First-principles data

At the derived from diffusion Monte Carlo on cohesion (with LDA's fixed nodes) and from the RPA on formation and cohesion (on r²SCAN's orbitals) level, beta-sodium disulphide (P63/mmc, no. 194) shows a RPA underbinding in the cohesive energy of 0.11 eV per atom.
At the DFT-r2SCAN level, CaAl2Se2S2 (Cccm, no. 66) shows a formation enthalpy of -1.5 eV per atom.
At the DFT-r2SCAN level, Hf4Os5Al (P4/mmm, no. 123) shows a total magnetic moment per atom of 0.0 μB/atom.
According to r²SCAN+rVV10, ordered Hg0.4Cd0.4Zn0.2Te (C2, no. 5) has a formation enthalpy of -0.4 eV per atom.
According to diffusion Monte Carlo on cohesion (with LDA's fixed nodes, against r²SCAN), yttrium oxide carbodiimide (P63/mmc, no. 194) has a ΔE_coh (DMC − DFT) of 0.04 eV per atom.
According to r²SCAN+rVV10, the (001) surface of AuInTe2 (I-42m) has an ionization potential of 5.8 eV.
At the DFT-r2SCAN level, NaFe2GeN (Cmcm) shows a total magnetic moment per atom of 0.0 μB/atom.
At the r²SCAN+U level, Ni2O(SO4) (C2/m, no. 12) (remark: not an altermagnet) shows a current spin polarization along the optimal direction of 0.00 %, a largest altermagnetic splitting between spin-up and spin-down bands of 0.00 eV and an avg. altermagnetic splitting ΔE_avg of 0.000 eV.
At the DFT-r2SCAN level, La2TiN3 (Immm, no. 71) shows a formation enthalpy of -1.6 eV per atom.
According to DFT-r2SCAN, Cd3Ga2Te6 (C2) has a modulus of rigidity of 15 GPa and a Young's modulus of elasticity of 38 GPa.
At the DFT-HSE06 level, KNa3WO5 (C2/m, no. 12) shows a calculated lowest direct bandgap of 5.38 eV.
At the DFT-r2SCAN level, palladium (Fm-3m, no. 225) shows a modulus of rigidity of 58 GPa and a Young's modulus of elasticity of 157 GPa. When it is measured, the shear modulus is 43 GPa (polycrystal, coarse-grained, fully dense) and the Young's modulus is 121 GPa (fcc, 293 K, dynamic).
According to DFT-r2SCAN, ordered LiIn0.5Al0.5S2 (I-4, no. 82) has a total magnetic moment per atom of 0.0 μB/atom.
According to DFT-r2SCAN, a (101) slab of ZrMnSi (Pnma, no. 62) has a work function of 3.6 eV.
At the r²SCAN+rVV10 level, SiTe (Cmc21) shows a ρ of 4.51 g/cm^3, a decomposition energy (negative if stable) of 58 meV per atom and a cohesive energy E_c of 3.68 eV per atom.
At the DFT-r2SCAN level, Hf2ZrO (Cc) shows an atomic volume of 17 Å³/atom.